Computed values

With r2SCAN with the RPA's correction, we obtain for a neutral Cu vacancy defect in SnAl2CuSiAs5 [#1] a RPA-corrected E_f(V_Cu) of 1.19 eV.
Calculations on a neutral Cu vacancy defect in AgCu3Sc4 [#229] with r2SCAN with the RPA's correction yield a RPA-corrected E_f(V_Cu) of 1.40 eV.